formula	space group	case	functional	electronic DOS in a window of about ±0.4 eV centered on the Fermi energy [states/eV per atom]	E_int of the pair (< 0 for attraction) [eV]
Rh₈AgW₃	No. 2	middle pair	DFT (PBEsol)	0.703	-0.081